Simulation summary

crystal; space group; case; functional; result
rhombohedral Zn2PBr; R3m, no. 160; nanosheet, layer count 4; PBE+D3(BJ); "mean distance to the nearest neighbour 2.363 Å; height between the outermost atoms 24.02 Å; mean spacing of the layers 6.793 Å"
orthorhombic ordered NbAs0.5P0.5(010); Imm2, no. 44; 3.4 Å thick film; GGA-PBE; "mean distance to the nearest neighbour 2.450 Å; distance between the film's outermost nuclei 4.824 Å; shortest distance between two atoms 2.412 Å"
cristobalite-like germanium diselenide(110); I-42d, no. 122; 12.2 Å thick film; GGA-PBEsol; "mean distance to the nearest neighbour 2.326 Å; distance between the film's outermost nuclei 12.01 Å; shortest distance between two atoms 2.166 Å"
rock-salt zirconium carbide(001); -; 7.1 Å thick film; GGA-PBE; "mean distance to the nearest neighbour 2.297 Å; distance between the film's outermost nuclei 4.662 Å; shortest distance between two atoms 2.263 Å"
Pt; Fm-3m; (001) surface, 21.8 Å film; GGA-PBE; "mean distance to the nearest neighbour 2.790 Å; distance between the film's outermost nuclei 19.71 Å; shortest distance between two atoms 2.768 Å"
orthorhombic BaSeO4 (barium selenate); Pnma, no. 62; (100) slab, 9.2 Å thick film; GGA-PBE; "mean distance to the nearest neighbour 1.835 Å; distance between the film's outermost nuclei 7.346 Å; shortest distance between two atoms 1.642 Å"
orthorhombic ZrTa4C5(010); Immm, no. 71; 4.5 Å thick film; GGA-PBE; "mean distance to the nearest neighbour 2.169 Å; distance between the film's outermost nuclei 2.559 Å; shortest distance between two atoms 2.135 Å"
monoclinic ordered Hf0.5Zr0.5Se2; C2/m, no. 12; nanosheet, 1-layer; PBE+D3(BJ); "mean distance to the nearest neighbour 2.677 Å; height between the outermost atoms 3.182 Å; lattice constant a 3.746 Å; lattice constant b 6.474 Å"
AlN (aluminum nitride); -; (10-10) slab, 16.2 Å thick film; GGA-PBEsol; "mean distance to the nearest neighbour 1.862 Å; distance between the film's outermost nuclei 14.35 Å; shortest distance between two atoms 1.774 Å"
orthorhombic Sc2AlN3(001); Immm, no. 71; 9.2 Å thick film; GGA-PBE; "mean distance to the nearest neighbour 2.061 Å; distance between the film's outermost nuclei 7.450 Å; shortest distance between two atoms 1.968 Å"
TaN; -; (10-10) film, about 8 Å thick, with W for the outermost Ta; GGA-PBEsol; "mean distance to the nearest neighbour 2.060 Å; height between the outermost atoms 5.512 Å; distance from a replaced site to the nearest atom of the rest of the film 2.034 Å"
In2GaN2As; Imm2; (010) surface, 5.6 Å film; GGA-PBEsol; "mean distance to the nearest neighbour 2.133 Å; distance between the film's outermost nuclei 4.699 Å; shortest distance between two atoms 1.929 Å"
orthorhombic HfGeO4 (hafnium germanate); Cmmm, no. 65; (100) slab, 9.9 Å thick film; GGA-PBE; "mean distance to the nearest neighbour 1.922 Å; distance between the film's outermost nuclei 9.200 Å; shortest distance between two atoms 1.816 Å"
rhombohedral antimony(11-20); -; 4.4 Å thick film; GGA-PBE; "mean distance to the nearest neighbour 2.899 Å; distance between the film's outermost nuclei 1.811 Å; shortest distance between two atoms 2.899 Å"
hexagonal HfLiGa(11-20); P-6m2, no. 187; 8.8 Å thick film; GGA-PBE; "mean distance to the nearest neighbour 2.642 Å; distance between the film's outermost nuclei 7.706 Å; shortest distance between two atoms 2.458 Å"
trigonal FeI2 (iron(II) iodide); P-3m1, no. 164; nanosheet, layer count 2; rev-vdW-DF2; "mean distance to the nearest neighbour 2.803 Å; height between the outermost atoms 9.977 Å; mean spacing of the layers 6.732 Å"
Na2Au3; -; (100)-oriented slab, approximately 7 Å thick, with Ag on the outermost Au sites; GGA-PBE; "mean distance to the nearest neighbour 2.842 Å; height between the outermost atoms 4.786 Å; distance from a replaced site to the nearest atom of the rest of the film 2.771 Å"
orthorhombic Sc2TaNbO8(010); Cmmm, no. 65; 3.5 Å thick film; GGA-PBE; "mean distance to the nearest neighbour 2.016 Å; distance between the film's outermost nuclei 2.505 Å; shortest distance between two atoms 2.004 Å"
tetragonal SnCuO2; P4mm, no. 99; nanosheet, layer count 2; PBE+D3(BJ); "mean distance to the nearest neighbour 2.023 Å; height between the outermost atoms 5.941 Å; mean spacing of the layers 4.386 Å"
hexagonal CoPd(11-20); P-6m2, no. 187; 6.6 Å thick film; GGA-PBEsol; "mean distance to the nearest neighbour 2.420 Å; distance between the film's outermost nuclei 5.434 Å; shortest distance between two atoms 2.290 Å"
Cu (copper); -; (111) slab, 12.4 Å thick film; GGA-PBEsol; "mean distance to the nearest neighbour 2.512 Å; distance between the film's outermost nuclei 10.25 Å; shortest distance between two atoms 2.510 Å"
orthorhombic ordered GaAs0.4Sb0.6(100); Imm2, no. 44; 4.2 Å thick film; r²SCAN; "mean distance to the nearest neighbour 2.485 Å; distance between the film's outermost nuclei 2.966 Å; shortest distance between two atoms 2.395 Å"
3R-molybdenum ditelluride; -; nanosheet, layer count 3; r²SCAN+rVV10; "mean distance to the nearest neighbour 2.720 Å; height between the outermost atoms 17.85 Å; mean spacing of the layers 7.134 Å"
tetragonal In3As2Sb(100); I-4m2, no. 119; 8.9 Å thick film; GGA-PBEsol; "mean distance to the nearest neighbour 2.655 Å; distance between the film's outermost nuclei 7.292 Å; shortest distance between two atoms 2.600 Å"
AlAs (aluminum arsenide); -; (110) slab, 8.1 Å thick film; r²SCAN; "mean distance to the nearest neighbour 2.429 Å; distance between the film's outermost nuclei 6.474 Å; shortest distance between two atoms 2.419 Å"
Mg3STe2; P-3m1; (11-20) surface, 10.0 Å film; GGA-PBEsol; "mean distance to the nearest neighbour 2.683 Å; distance between the film's outermost nuclei 8.547 Å; shortest distance between two atoms 2.515 Å"
BaSi2 (barium disilicide); -; (11-20)-oriented slab, approximately 10 Å thick, with Sc on the outermost Ba sites; DFT-LDA; "mean distance to the nearest neighbour 2.658 Å; height between the outermost atoms 8.334 Å; distance from a replaced site to the nearest atom of the rest of the film 3.136 Å"
cubic Cu3Ni(111); Pm-3m, no. 221; 8.2 Å thick film; GGA-PBEsol; "mean distance to the nearest neighbour 2.469 Å; distance between the film's outermost nuclei 6.115 Å; shortest distance between two atoms 2.454 Å"
tetragonal VWGe2Si2(110); P4/mmm, no. 123; 6.8 Å thick film; r²SCAN; "mean distance to the nearest neighbour 2.528 Å; distance between the film's outermost nuclei 4.854 Å; shortest distance between two atoms 2.403 Å"
rhombohedral ZnSiCS; R3m, no. 160; nanosheet, layer count 2; PBE+D3(BJ); "mean distance to the nearest neighbour 1.955 Å; height between the outermost atoms 9.088 Å; mean spacing of the layers 5.910 Å"
hexagonal V3S4 (trivanadium tetrasulfide); P63/m, no. 176; (0001) slab, 6.4 Å thick film; r²SCAN; "mean distance to the nearest neighbour 2.250 Å; distance between the film's outermost nuclei 5.670 Å; shortest distance between two atoms 2.173 Å"
monoclinic Sn5ZnO6; Pm, no. 6; nanosheet, 1-layer; r²SCAN+D3(BJ); "mean distance to the nearest neighbour 2.120 Å; height between the outermost atoms 2.480 Å; lattice constant a 3.947 Å; lattice constant b 10.92 Å"